Simulation summary

BiSbSe2Te, sheet | HSE06 hybrid DFT (remark: doubtful: it includes the strain energy of another functional's geometry) | energy of mixing from Bi2Se2Te and Sb2Se2Te as such sheets: -3.529 meV/atom